{"compound": "BiHgO2", "space_group": "No. 194", "method": "PBEsol", "density of states within about 0.2 eV of the Fermi energy [states/eV per atom]": 0.583}
{"compound": "ScB4As5", "space_group": "No. 160", "method": "PBEsol", "density of states within about 0.2 eV of the Fermi energy [states/eV per atom]": 0.399}
{"compound": "InScZrC", "space_group": "No. 187", "system": "-3% biaxial strain in (10-10), no Poisson relaxation", "method": "PBE", "density of states within about 0.2 eV of the Fermi energy [states/eV per atom]": 0.584}
{"compound": "AlB2-type yttrium disilicide", "method": "PBEsol", "density of states within about 0.2 eV of the Fermi energy [states/eV per atom]": 0.609, "mean Fermi velocity ⟨vF⟩ [10⁵ m/s]": 6.677, "melting point [K]": 1415, "measured": "YSi2 (phase not stated): melting point 1520 °C"}
{"compound": "IrMo", "space_group": "No. 166", "method": "PBE+SOC", "density of states within about 0.2 eV of the Fermi energy [states/eV per atom]": 0.814, "mean Fermi velocity ⟨vF⟩ [10⁵ m/s]": 5.981}
{"compound": "FeMn", "space_group": "No. 123", "method": "r2SCAN", "remark": "doubtful", "density of states within about 0.2 eV of the Fermi energy [states/eV per atom]": 1.396, "mean Fermi velocity ⟨vF⟩ [10⁵ m/s]": 3.340}
{"compound": "Cu2Mg", "space_group": "No. 139", "method": "PBEsol", "density of states within about 0.2 eV of the Fermi energy [states/eV per atom]": 0.335, "mean Fermi velocity ⟨vF⟩ [10⁵ m/s]": 9.850}
{"compound": "ZnPdTi2", "space_group": "No. 123", "system": "under biaxial strain of -2% in the (001) plane", "method": "r2SCAN", "density of states within about 0.2 eV of the Fermi energy [states/eV per atom]": 1.012, "mean Fermi velocity ⟨vF⟩ [10⁵ m/s]": 2.631}
{"compound": "GeGa2Te4", "space_group": "No. 119", "method": "PBEsol", "density of states within about 0.2 eV of the Fermi energy [states/eV per atom]": 0.540}
{"compound": "NbRuO4", "space_group": "No. 65", "method": "PBE", "density of states within about 0.2 eV of the Fermi energy [states/eV per atom]": 0.665, "spin polarisation near the Fermi level [%]": -18.61, "largest local magnetic moment (spin contribution) [μB]": 0.226}
{"compound": "SnIn2Ag4Sb", "space_group": "No. 25", "system": "at 6 gigapascals", "method": "LAK", "density of states within about 0.2 eV of the Fermi energy [states/eV per atom]": 0.377}
{"compound": "Ag", "space_group": "Fm-3m", "method": "LDA (VWN)", "density of states within about 0.2 eV of the Fermi energy [states/eV per atom]": 0.263, "mean Fermi velocity ⟨vF⟩ [10⁵ m/s]": 14.19}